Simulation summary

ordered Sn0.4Ge0.6 [Cm], +2.25% (001) biaxial strain by DFT-r2SCAN -> DOS within ~0.2 eV of EF 0.038 states/eV per atom, elastic strain energy 8.968 meV/atom, ⟨σ∥⟩ (tension positive) 2.351 GPa